DFT results

A sheet of Bi2 Ge1 Te4 (uniaxially strained by -1% along a shortest lattice vector) was studied in WC (remark: doubtful), where its electron affinity χ equals 4.3 eV.